Q: What does DFT-r2SCAN give for RuCuZn4 (space group Amm2)?
A: The mass density is 8.90 g/cc, the energy relative to competing phases is 127 meV per atom, the atomization energy per atom is 2.71 eV per atom and the Fermi-level density of states is 0.48 per eV per atom.

Q: What does r2SCAN+rVV10 give for Al2WSiON4 (space group P63mc)?
A: The mass density is 6.12 g/cc, the energy relative to competing phases is 60 meV per atom and the atomization energy per atom is 6.34 eV per atom.